Within r2SCAN, tetragonal In₁₅GaSn₄ in P4/mmm, no. 123 is found to have an energy above the convex hull of 74 meV atom⁻¹.

Within r2SCAN + spin-orbit coupling, rhombohedral Y₂Co₃Si in R3̄m, no. 166 is found to have an orbital moment of Y for c-axis magnetisation of -0.008 μB, an orbital moment of Si for c-axis magnetisation of -0.003 μB, an Y orbital moment for magnetization along the a axis of -0.013 μB and a Si orbital moment for magnetization along the a axis of -0.002 μB.

tetragonal Y₅Ni₂Ga in I4/mcm, no. 140 was studied in r2SCAN, where its Ga NQCC (absolute value) equals 10.9 MHz and its highest-frequency Ga NQR line equals 5.46 MHz.

Within r2SCAN+rVV10, triclinic MnIn₂Se₃S in P1, no. 1 is found to have a Mn RMS displacement per axis at 298 K of 0.127 Å, an In RMS displacement per axis at 298 K of 0.122 Å, a Se RMS displacement per axis at 298 K of 0.120 Å and a S RMS displacement per axis at 298 K of 0.122 Å.

Ru5Ir in P-62m was studied in r2SCAN, where its EFG Vzz (Ir) equals -1.80 ×10²¹ V/m², its EFG asymmetry (Ir) equals 0.00, its Ir NQCC (absolute value) equals 35.6 MHz and its highest-frequency Ir NQR line equals 17.8 MHz.

Ti3Co2Zn3 in P-62m was studied in r2SCAN, where its mean spins by Hirshfeld partitioning (Co) equals 0.69 μB.

CrCuAu6 in P4/mmm was studied in r2SCAN + spin-orbit coupling, where its MAE/V equals 0.56 MJ/m³, its magnetic anisotropy energy (MAE) equals 0.46 meV per magnetic atom, its μ₀H_a equals 3.5 T, its hardness parameter κ equals 2.10 and its BH_max limit equals 32 kJ/m³.

Within r2SCAN with HSE06 band edges, triclinic Hf₂ON₂ in P1, no. 1 is found to have a p-type pinning level above the valence band edge of 1.85 eV and an n-type Fermi-level limit below the conduction band edge of 1.05 eV.

orthorhombic CePt in Cmcm, no. 63 was studied in SCAN (remark: in its own antiferromagnetic order), where its net magnetic moment μ equals 0.0 μ_B/atom.

Within r2SCAN, the 197Au Mössbauer parameters of monoclinic Ca₄Ag₅Au₂ in P2/m, no. 10 is found to have an electric quadrupole splitting at the gold nucleus of 2.66 mm/s, an EFG Vzz (Au) of 24.8 ×10²¹ V/m² and an EFG asymmetry (Au) of 0.27.

Within HSE06, Ga on La's site in La2GaN3 in C2/c (site 8f at 0.24 0.21 0.85) is found to have a (0/2-) thermodynamic transition level above the valence band edge of 2.11 eV and a (0/2-) thermodynamic transition level below the conduction band edge of 0.52 eV.

NbVSe4 in P-6m2 was studied in r2SCAN + spin-orbit coupling, where its MAE/V equals -2.35 MJ/m³ and its magnetic anisotropy energy (MAE) equals -0.95 meV per magnetic atom.

orthorhombic Y₃PdSi₂ in Pnma, no. 62 was studied in r2SCAN, where its energy above the convex hull equals 5 meV atom⁻¹, its total DOS at the Fermi energy equals 0.41 per eV per atom and its γ_band equals 5.76 mJ/(mol K²).

monoclinic Rb₃K₂UO₆ in C2/m, no. 12 was studied in HSE06, where its computed Eg equals 1.0 eV.

Within r2SCAN + spin-orbit coupling, tetragonal Pt₂MnAl in P4/mmm, no. 123 is found to have an orbital moment of Mn for c-axis magnetisation of 0.024 μB and a Mn orbital moment for magnetization along the a axis of 0.021 μB.

Within GW (G0W0 from r2SCAN), Cu2ZnSiS4 in Pc is found to have a computed Eg of 3.1 eV. As measured, Cu2ZnSiS4 (β) has a band gap of 3.2 eV (approximate value).

orthorhombic Fe₂CoPt₅ in Pbam, no. 55 was studied in r2SCAN, where its EFG Vzz (Fe) equals -0.83 ×10²¹ V/m².

monoclinic Cr₂ZrTe₄ in C2/m, no. 12 was studied in r2SCAN + spin-orbit coupling, where its μ_orb of Cr (spins ∥ [1 0 0.57]) equals 0.018 μB, its μ_orb of Zr (spins ∥ [1 0 0.57]) equals -0.035 μB and its orbital moment μL of Cr for b-axis magnetisation equals 0.020 μB.

orthorhombic Pb₂CuPuS₅ in Cmc2₁, no. 36 was studied in r2SCAN, where its average volume of lead atoms by Bader partitioning equals 24.1 Å^3, its average volume of copper atoms by Bader partitioning equals 12.8 Å^3, its average volume of plutonium atoms by Bader partitioning equals 18.4 Å^3 and its average volume of sulfur atoms by Bader partitioning equals 26.5 Å^3.

Within r2SCAN, triclinic Co₄Ni₇Pt in P1̄, no. 2 is found to have an EFG Vzz (Pt) of -1.98 ×10²¹ V/m² and an EFG asymmetry (Pt) of 0.49.

Within HSE06, Co at an interstitial site in amorphous O₆₆.₆₇Zr₃₃.₃₃ (average over sites) (remark: this method failed its lab check; a learned potential made the glass) is found to have a (4+/3+) thermodynamic transition level above the valence band edge of 0.85 eV and a (4+/3+) thermodynamic transition level below the conduction band edge of 4.36 eV.

SrYbSi4N7 in P63mc was studied in r2SCAN and HSE06, where its IR intensity of the most intense mode equals 3890 km/mol, its total IR intensity equals 16319 km/mol and its frequency of the highest polar LO mode equals 1078 1/cm.

Free holes in monoclinic BiSb₃Te₃S₃ in Cm, no. 8 was studied in r2SCAN + spin-orbit coupling (remark: The undoped crystal's own electrons and holes change the coefficient by 10 μV/K or more up to 10¹⁸ per cm³ at 300 K, up to 10¹⁹ at 600 K and up to 10¹⁹ at 900 K, and the second set's often at heavier doping and lower temperature too. Those values hang on the gap, and on giving electrons and holes the same relaxation time. r2SCAN usually makes a gap too narrow. HSE06 gives these bands a gap of 0.27 eV), where its Seebeck coefficient α for a doping density of 1e+18/cm³ at 900 K equals 1 μV/K and its Seebeck coefficient α for a doping density of 1e+21/cm³ at 900 K equals 100 μV/K.

triclinic Co₄Ni₇Ir in P1̄, no. 2 was studied in r2SCAN + spin-orbit coupling, where its μ_orb of Ir (spins ∥ [1 −0.64 0.98]) equals 0.103 μB and its μ_orb of Ir (spins ∥ [1 0.67 −0.43]) equals 0.103 μB.